Calculated properties

Sc3InN4 (I4/mmm); AM05 (remark: doubtful: it includes the strain energy of another functional's geometry); energy measured from that of the C2/m ordering with an unlike-pair fraction of 46%: 9.247 meV/atom